Q: What does PBEsol give for Ga2AlAs3 (Imm2) (+1.6% biaxial strain in the (001) plane, other dimensions held)?
A: The average nearest-neighbour interatomic distance is 2.487 Å, the shortest Al nearest-neighbour distance is 2.484 Å and the maximum first-shell Al–neighbour separation r_max is 2.487 Å.

Task: estimate the HSE06@PBE result for Li2ClF (P4/mmm) (-1.5% uniaxial strain along [100]).
Answer: calculated band gap 7.82 eV

Task: estimate the PBEsol result for AgRu (Pmmn).
Answer: volume per atom 14.9 Å^3/atom

Q: What does PBE give for BaSrTi2O6 (P4/mmm) (ε_[001] = -0.75%, uniaxial) (remark: doubtful)?
A: The directional harmonic mean hole mass ⟨1/mh*⟩⁻¹ is 1.160 m_0.

Q: What does PBEsol give for Ba3ZrTi2O9 (P4mm) (+0.75% biaxial strain in the (001) plane)?
A: The strain energy per atom is 1.137 meV/atom and the direction-averaged in-plane stress σip (positive for tension) is 2.066 GPa.

Q: What does PBEsol give for LiGaSe2 (Ima2)?
A: The aggregate shear-wave velocity VS is 1.905 km/s and the θD^el is 223.6 K.

Task: estimate the PBE result for wurtzite AlN (P63mc) (+0.75% biaxial strain in the (0001) plane).
Answer: static k value 8.9
Experiment gives unstrained AlN (wurtzite, P63mc) a static permittivity of 8.5 (300 K).

Q: What does SevenNet-l3i5 (machine-learned potential) give for Mg4Cu3O7 (R-3m) (remark: without LO-TO splitting)?
A: The highest phonon wavenumber at q = 0 (without LO–TO splitting) is 600 cm^-1.

Task: estimate the PBEsol result for YSc2AlN4 (Cm) (ε_biax = +1.5% in the (100) plane, all other strains zero).
Answer: directional harmonic mean hole mass ⟨1/mh*⟩⁻¹ 0.444 m_0, strain energy per atom 7.028 meV/atom and direction-averaged in-plane stress σip (positive for tension) 6.613 GPa

Task: estimate the SevenNet-l3i5 (machine-learned potential) result for SnSi7C8 (P3m1).
Answer: volume per atom 11.2 Å^3/atom

Task: estimate the PBEsol result for MgFeO2 (Pmmm) (ε_biax = +1% in the (001) plane, all other strains zero).
Answer: calculated band gap 0.00 eV

Task: estimate the PBEsol result for SrGa2 (P6/mmm).
Answer: theoretical density 5.029 g/cc, average nearest-neighbour interatomic distance 2.789 Å, a-axis lattice constant 4.289 Å, unit-cell parameter c 4.707 Å and average distance from the Sr site to its 12 nearest neighbors 3.416 Å
In the lab, SrGa2 (P6/mmm) shows a = 4.344, c = 4.732 Å (AlB2 type).

Task: estimate the SevenNet-0 (machine-learned potential) result for Ta2NbN3 (P3) (-1.6% uniaxial strain along [11-20]).
Answer: volume per atom 11.6 Å^3/atom

Task: estimate the PBEsol result for BiSbTe3 (R3m).
Answer: formation energy from the elements 0.00 eV per atom

Task: estimate the PBE result for HfTaC2 (P4/mmm) (at 10 GPa).
Answer: relative volume change -3.262 %

Task: estimate the HSE06 result for SrCaMg4Sb4 (P2/m).
Answer: calculated band gap 1.36 eV